1. ScTiRuIr (space group F-43m): r2SCAN total magnetic moment per atom 0.0 μB/atom
2. SnGe4Si2 (space group P-1), temperature: 300, mass of: Si, mass: 72.6: Boltzmann equation in the hybrid HSE06, with Si's mass set to 72.6 coherence fraction κ_C/κ_L at room temperature (HSE06 phonon BTE, one element's mass changed) 1.07 %, four-phonon scattering fraction for heat-carrying phonons at room temperature (BTE, HSE06, one element's mass changed) 6.3 %, 50% heat accumulation mean free path Λ_50 at room temperature from the Boltzmann transport equation (HSE06, mass substitution on one element) 518.9 nm, a-axis phonon thermal conductivity κ_ph at room temperature from HSE06 Boltzmann transport with one element's mass artificially changed 26.07 W/mK, lattice thermal conductivity along the b axis at room temperature from the Boltzmann transport equation in HSE06 with the atomic mass of one element changed 25.67 W/mK, lattice thermal conductivity along the c axis at room temperature (BTE, HSE06) with the atomic mass of one element altered 26.53 W/mK
3. Tl2MgSnTe4 (space group I-42m): HSE06 calculated minimum direct band gap 0.98 eV, calculated SOC-corrected band gap 0.79 eV
4. ZnAl2SiAs4 (space group I-4): an optimally tuned hybrid with spin-orbit coupling calculated bandgap energy 1.9 eV
5. Ca2In2O5 (space group Pnma): Boltzmann equation in r2SCAN off-diagonal share of the lattice thermal conductivity at room temperature from r2SCAN Boltzmann transport 13.08 %, ratio of κ_L in the most conductive direction to that in the least conductive at room temperature (Boltzmann transport, r²SCAN) 1.18, r2SCAN BTE phonon thermal conductivity κ_ph in the direction of poorest heat conduction at room temperature 3.68 W/mK, r2SCAN Boltzmann-equation mean phonon linewidth relative to frequency at room temperature 2.26 %, directionally averaged lattice thermal conductivity κ_L at room temperature from the r2SCAN phonon BTE 3.91 W/mK
6. Sn6Ge7Te10S3 (space group R3), temperature: 300: Boltzmann equation in r2SCAN+rVV10 directionally averaged lattice thermal conductivity κ_L at room temperature from the r2SCAN phonon BTE 1.11 W/mK, r2SCAN BTE phonon thermal conductivity κ_ph in the direction of poorest heat conduction at room temperature 0.75 W/mK, ratio of κ_L in the most conductive direction to that in the least conductive at room temperature (Boltzmann transport, r²SCAN) 1.74, r2SCAN Boltzmann-equation mean phonon linewidth relative to frequency at room temperature 3.40 %
7. Ga4Ge3SiO8N4 (space group P2): r2SCAN total magnetic moment per atom 0.0 μB/atom
8. Ta4CoSi (space group I422): r2SCAN total magnetic moment per atom 0.0 μB/atom